First-principles data

formula & symmetry & case & functional & MLIP ordering energy (MLIP-relaxed cells, no DFT relaxation) [meV atom⁻¹] \\
\hline
Cu2ZnSnTe2Se2 & C2 & pair: Cu Zn & a learned potential, in random cells that it relaxed and DFT didn't & 12 \\
Ba$_3$SrNb$_2$O$_9$ & P6$_3$/m & pair: Ba Sr & a learned potential, in random cells that it relaxed and DFT didn't & 34 \\
Pt$_7$Ga & Fm$\bar{3}$m & pair: Ga Pt & a learned potential, in random cells that it relaxed and DFT didn't & 28 \\